First-principles data

rVV10 predicts that a neutral Se vacancy (site 1 of 4) in Ta2NbMoSe8 (P-6m2) (36-atom cell, from the pure elements) has a formation energy of 3.06 eV.
PBEsol+DMFT gives the (110) surface of NiO2F (C2221) (4.0 Å film) a largest lasting moment of a d shell in the paramagnet of 1.336 μB and a largest instantaneous moment of a d shell of 1.612 μB.
mBEEF predicts that B1 Ge1 Na1 O4(100) surface (No. 82) (7.2 Å thick film) (remark: doubtful: it includes the strain energy of another functional's geometry) has a surface energy of 1.05 J/m².
rev-vdW-DF2 gives Si substituting for C (next to 6 Hf) in Hf2Ta4C5 (C2/m) (1 in 15) a density of states within about 0.4 eV of the Fermi level of 0.339 states/eV per atom.
DFT (LDA) predicts that Au3 Sn2 Sr1(001) surface (No. 12) (13.2 Å thick film) has a work function of 3.39 eV.
SCAN predicts that Sn incorporated on the Al sublattice (Sn_Al) in Al1 Ba2 Mg3 (No. 166) (1/4 substitution) (remark: doubtful: it includes the strain energy of another functional's geometry) has a substitution energy of -1.31 eV.
DFT-HSE06 gives Al1 Co6 Ga5(010) surface (No. 65) (18.1 Å thick film) a density of states within about 0.2 eV of the Fermi level of 0.243 states/eV per atom.
HISS predicts that I6 K1 Mn1 Sb1(11-20) surface (No. 149) (7.6 Å thick film) has an ionization potential of 7.19 eV.
HISS+SOC gives PbAt2 (P63mc) a calculated smallest direct gap of 0.823 eV and a hole mass (harmonic mean over directions) of 0.178 m_e.
MS0 predicts that Sb incorporated on the Hg sublattice (Sb_Hg) in Ag1 Hg2 S4 Tl1 (No. 121) (1/8 substitution) has a calculated gap between filled and empty levels of 0.000 eV.
DFT-r2SCAN predicts that a neutral Te vacancy (V_Te) (site 2 of 7) in Cd1 Hg3 Te7 Zn3 (No. 160) (supercell of 42 atoms) has a mean outward shift of the defect site's first shell of neighbours of -0.433 Å and a largest shift of a host atom of 0.992 Å.
r2SCAN+SOC gives Au2 Zn4 Zr3 (No. 12) (remark: doubtful: it includes the strain energy of another functional's geometry) a formation energy of -0.48 eV per atom.
HSE12 predicts that ordered PbSnSe0.5Te1.5 (No. 166) has a calculated band gap of 0.54 eV.
r2SCAN+SOC predicts that In1 S1 Sc2(11-20) surface (No. 160) (3.5 Å thick film) has a surface energy of 1.11 J/m².
DFT (LDA) gives Al3 Cu3 Ni2 (No. 189) (remark: doubtful: the k-mesh, or the interpolation on it, may be too coarse) a density of states within about 0.2 eV of the Fermi level of 0.275 states/eV per atom.
optPBE-vdW gives Ag2 Ba1 In4 Pd1 (No. 166) (remark: doubtful: it includes the strain energy of another functional's geometry) a formation energy of -0.27 eV per atom.